1. B5NaO9Pb (P2_1/c), bismuth incorporated on the lead sublattice: r²SCAN with HSE06 band edges (remark: further charges may be stable) number of singly occupied orbitals in the +1 charge state 0.00, number of singly occupied orbitals in the 0 charge state 1, number of singly occupied orbitals in the -1 charge state 0.00
2. PdSnU (P6_3/mmc), (0001) face, top layer a half layer of U, then PdSn: DFT (r2SCAN) surface energy σ 1.1 J m⁻²
3. Nd(NH2SO3)3·2H2O (P-1): hybrid DFT (HSE06) (remark: 4f levels left out) calculated monolayer bandgap E_g 6.85 eV
4. dehydroxylated pyrophyllite (Al2O11Si4), fluorine incorporated on the oxygen sublattice, site 1a at 0 0 0: r²SCAN+rVV10 with HSE06 band edges (remark: further charges may be stable) FWHM at 300 K of the luminescence from hole capture by a centre of charge -1 0.87 eV